First-principles data

We ran r2SCAN on La6CN2F3 [C2/m] and found that its density of states at the Fermi level is 0.36 per eV per atom.
We ran r2SCAN on monoclinic BiRhTe [P21/c] and found that its density of states at the Fermi level is 0.23 per eV per atom.
We ran r2SCAN on HfTiRh2 [P4/mmm] and found that its density of states at the Fermi level is 0.89 per eV per atom.
When TaRhPt2 [P4/mmm] is calculated with r2SCAN, the density of states at the Fermi level is 0.19 per eV per atom.
We ran r2SCAN on tetragonal La2Pt4Zn3In [P-4m2] and found that its density of states at the Fermi level is 0.47 per eV per atom.
When hexagonal NbIrAl [P-62m] is calculated with r2SCAN, the density of states at the Fermi level is 0.41 per eV per atom.
We ran r2SCAN on tetragonal Y5Mg4Ga [P4/mmm] and found that its density of states at the Fermi level is 0.72 per eV per atom.
We ran r2SCAN on Sr2Pd4SnSb3 [P-4m2] and found that its density of states at the Fermi level is 0.47 per eV per atom.